Crystal	System	Functional	Remark	Density of states within about 0.4 eV of the Fermi level [states/eV per atom]
hexagonal close-packed aluminum	substitutional germanium dopant (GeAl), Ge doping level: 1.39%	HSE06	doubtful	0.428